DFT results

SnSi2Ge3 (P3m1), Bi substituting for Sn, 1 in 4 by r²SCAN (remark: doubtful: it includes the strain energy of another functional's geometry) => substitution energy 1.1 eV